crystal; system; method; remark; result
the reaction Rh(C2H4)2(Cp)* → Rh(C2H4)2* + (Cp)* on Rh(111) precovered with 12.7 H per nm²; 1.57 nm² cell; harmonic transition-state theory on r²SCAN+rVV10//rev-vdW-DF2; "the same calculation in rev-vdW-DF2 missed its lab check on clean surfaces' barriers; DFT didn't follow the whole path; the saddle is mainly another motion than the bond's breaking; the slab's lower magnetic state isn't used; may be too fast, as any rise to the separated fragments isn't counted"; "decadic logarithm of the forward rate coefficient in s⁻¹ at 200 °C 8.3; decadic logarithm of the forward rate coefficient in s⁻¹ at 300 °C 9.0; decadic logarithm of the forward rate coefficient in s⁻¹ at 400 °C 9.5"
α-cristobalite SiO2(101) with 4.9 OCH3 per nm²; recoil ejection of O(CH3) from the surface, kick along the outward normal to the group O(CH3) as a whole, which has 1 O-Si bond to the surface and whose O lies 1.83 Å below the highest atom, 1.63 nm² cell at 0 K, one trajectory after a recoil of 7.224 eV; r²SCAN molecular dynamics; -; potential energy gained by the system at time 177.69 fs 6.17 eV
asymmetric 78.6° tilt grain boundary about [110], (0 0 1)/(-7 7 2) in bcc Mo; -; RPBE; not checked against measurements; GBE 1.67 J m-2
thermal ALD of WSi2 on Si-terminated tetragonal WSi2(112) from W((CH3)3CN)2(N(CH3)2)2, then Si2H6; doses: 10 Pa for 2 s then 100 Pa for 10 s, with 5 s purges; a mean-field microkinetic model on r²SCAN+rVV10//rev-vdW-DF2 (worse than guessing on published processes); "this model missed its lab check; growth from the precursor alone may be false; the model has no sink for the precursor's carbon, so any that stays limits growth; saturation is unsure, as dense layers rebuild the surface; no growth of WSi2, with solid Si3N4 favoured; that may be false, as this functional puts deposition too far uphill"; "net number of Si atoms deposited per unit area per cycle at 100 °C 0.00 atoms/nm²; net number of W atoms deposited per unit area per cycle at 100 °C 0.00 atoms/nm²; net number of Si atoms deposited per unit area per cycle at 400 °C 0.00 atoms/nm²; net number of W atoms deposited per unit area per cycle at 400 °C 0.00 atoms/nm²"
isolated neutral Ni–In atom pair; lowest electronic state found, relative to the separated-atom limit; scalar-relativistic LDA; not checked against measurements; "pair interaction energy at an interatomic distance of 1.3 Å 36.13 eV; pair interaction energy at an interatomic distance of 1.4 Å 21.48 eV; pair interaction energy at an interatomic distance of 1.5 Å 12.22 eV; pair interaction energy at an interatomic distance of 1.6 Å 6.326 eV; pair interaction energy at an interatomic distance of 1.8 Å 0.204 eV; pair interaction energy at an interatomic distance of 2 Å -2.129 eV"
reaction Ru(C6H6)(tmm)(g) + 2 CH3OH(g) → Ru(s) + 5 C2H4(g) + 2 CO(g); tmm: trimethylenemethane; ωB97M(2) with measured sublimation enthalpies; the same calculation in ωB97M-V missed its lab check; Δ_rH(298 K) 2.14 eV
nitrided SiO2 on 4H-SiC(11-20); "O atom (bonded to 2 Si at 1.62 Å with an angle of 132°; 5.5 Å into the amorphous SiO2 from the interface) in a stack"; HSE06; one small model of the interface; IAO-derived net atomic charge q(O) in the ground state -0.92 e
amorphous InGaZnO4; "Ga atom (bonded to 5 O; 2.99 Å from the defect) at an O vacancy holding two H (charge 0; as two H on metals; the missing O was bonded to 2 In, 1 Ga and 1 Zn; nearest metals Ga at 2.1 Å, In at 2.2 Å, Zn at 2.3 Å, In at 2.5 Å and Zn at 3.2 Å)"; r²SCAN; "such values missed their lab check; a learned potential made the glass"; "NQCC C_Q for Ga-71 -17.2 MHz; electric field gradient asymmetry parameter 0.22"